DFT results

a Ga dangling bond (backed by three N) with added H near the interface of Si3N4 on the polar faces of GaN, 0.6 Å into the GaN from interface 1, the Ga face, (0001), of GaN against Si3N4; r²SCAN (remark: one site in one model; a lower structure may be missing; a form with H as a separate proton is probably lower; not checked against measurements); energy gain on capture of a free H atom (positive if bound) without change of the charge state 0: 3.36 eV; binding energy relative to an isolated H atom (positive if bound) with the Fermi level at the valence band maximum of GaN: 1.49 eV